Simulation summary

Task: estimate the r2SCAN result for an O atom (neighbours Ga at 1.82 Å (which has 4 O), In at 2.06 Å (5 O), In at 2.22 Å (6 O)) in amorphous In-Ga-O with In:Ga = 3:1 (defect-free, melt-quenched sample 4) (remark: not checked against measurements; a learned potential made the glass).
Answer: initial-state O 1s core-level binding energy shift relative to the O average in the defect-free film 0.34 eV

Task: estimate the scalar-relativistic r²SCAN result for a two-atom system of uncharged Cu and Sn in free space (lowest electronic state obtained, classical binary collision, repulsive part of the potential only, copper on tin at rest, incident energy in the lab frame) (remark: not checked against measurements).
Answer: nuclear stopping cross-section εn at an incident energy of 154 eV 303 eV Å², nuclear stopping cross-section εn at an incident energy of 461 eV 587 eV Å², nuclear stopping cross-section εn at an incident energy of 1535 eV 1060 eV Å² and nuclear stopping cross-section εn at an incident energy of 4606 eV 1700 eV Å²

Task: estimate the RPBE result for cubic Li (space group Fm-3m) (remark: not checked against measurements).
Answer: ρλ at constant λ 9.65 ×10⁻¹⁶ Ω m²

Q: What does HSE06 ΔSCF on r²SCAN geometries give for the nearest metal to an H on metal at an O vacancy holding one H (charge +1) in amorphous In-Ga-Zn oxide (In:Ga:Zn = 1:3:6) (remark: not checked against measurements; a learned potential made the glass; without the cell's charged background, about 0.2 eV higher per unit of positive charge; some sites include a lasting rearrangement of the glass)?
A: The mean shift in Ga 2p core-electron binding energy (ΔCEBE) across 8 sites where the atom is gallium, measured from that element's average in the defect-free film is 0.20 eV, the min. ΔBE(Ga 2p) (8 Ga sites, vs. mean Ga BE of the defect-free film) is -0.20 eV and the Ga 2p chemical shift with respect to the average Ga 2p binding energy in the defect-free film, highest of 8 sites where that atom is gallium is 0.47 eV.